InCrCl₃ (Cc, no. 9); r2SCAN+U+rVV10; maximum altermagnetic splitting ΔE_max 0.22 eV; mean altermagnetic band splitting 0.064 eV; E(lowest non-altermagnetic order) − E(lowest altermagnetic order) 16.3 meV per magnetic atom
Zn₄Ni₃O₈ (I4/mmm, no. 139); r2SCAN+U; maximum altermagnetic splitting ΔE_max 0.30 eV; mean altermagnetic band splitting 0.018 eV; E(lowest non-altermagnetic order) − E(lowest altermagnetic order) 28.6 meV per magnetic atom
Mn2TiO2F4 (P42nm); r2SCAN+U; maximum altermagnetic splitting ΔE_max 0.26 eV; mean altermagnetic band splitting 0.054 eV; E(lowest non-altermagnetic order) − E(lowest altermagnetic order) 0.1 meV per magnetic atom
V₂Cl₅F (Fdd2, no. 43); r2SCAN+U; maximum altermagnetic splitting ΔE_max 0.14 eV; mean altermagnetic band splitting 0.032 eV; E(lowest non-altermagnetic order) − E(lowest altermagnetic order) 3.1 meV per magnetic atom
MnTeO₃ (manganese(II) tellurite) (Cc, no. 9); r2SCAN+U; maximum altermagnetic splitting ΔE_max 0.63 eV; mean altermagnetic band splitting 0.111 eV; E(lowest non-altermagnetic order) − E(lowest altermagnetic order) 3.2 meV per magnetic atom
CoBrCl (I212121); r2SCAN+U+rVV10; maximum altermagnetic splitting ΔE_max 0.34 eV; mean altermagnetic band splitting 0.067 eV; E(lowest non-altermagnetic order) − E(lowest altermagnetic order) 5.4 meV per magnetic atom
CoIBr (Cc); r2SCAN+U; maximum altermagnetic splitting ΔE_max 0.27 eV; mean altermagnetic band splitting 0.059 eV; E(lowest non-altermagnetic order) − E(lowest altermagnetic order) 6.4 meV per magnetic atom
NiMnCl₄ (P2₁2₁2, no. 18); r2SCAN+U+rVV10; maximum altermagnetic splitting ΔE_max 0.39 eV; mean altermagnetic band splitting 0.055 eV; E(lowest non-altermagnetic order) − E(lowest altermagnetic order) 6.1 meV per magnetic atom
FeF₄ (iron(IV) fluoride) (Fdd2, no. 43); r2SCAN+U; maximum altermagnetic splitting ΔE_max 0.33 eV; mean altermagnetic band splitting 0.045 eV; E(lowest non-altermagnetic order) − E(lowest altermagnetic order) 4.1 meV per magnetic atom
Mn3Se2S (Cmcm); DFT-r2SCAN; maximum altermagnetic splitting ΔE_max 0.97 eV; mean altermagnetic band splitting 0.212 eV; E(lowest non-altermagnetic order) − E(lowest altermagnetic order) 30.9 meV per magnetic atom
Mn₅H₂F₈ (I4₁md, no. 109); r2SCAN+U; maximum altermagnetic splitting ΔE_max 0.57 eV; mean altermagnetic band splitting 0.134 eV; E(lowest non-altermagnetic order) − E(lowest altermagnetic order) 4.5 meV per magnetic atom
MgMn₃Te₄ (Fdd2, no. 43); r2SCAN+rVV10; maximum altermagnetic splitting ΔE_max 0.58 eV; mean altermagnetic band splitting 0.136 eV